tetragonal BeGaBO4 in I-4; r²SCAN; electron band mass: 0.53 m₀
trigonal SrTiTa2S6 in P-31m; r²SCAN; calculated density: 5.10 g/cm3; cohesive energy per atom: 5.53 eV per atom; DOS at EF: 0.58 per eV per atom
ZnInPS in R3m; a calculation of effective masses (r2SCAN on HSE06's structure, without spin-orbit coupling); average hole effective mass: 0.48 m₀; electron density-of-states effective mass: 0.15 m₀; m*e along the lightest axis: 0.15 m₀; heaviest principal electron mass: 0.16 m₀; energy separation to the next conduction band at the CBM: 1.26 eV; hole density-of-states effective mass: 1.19 m₀
orthorhombic YBiS2I2 in Pmm2; r2SCAN+D4; calculated density: 4.79 g/cm3; E_hull (compound itself excluded from the hull): 36 meV/atom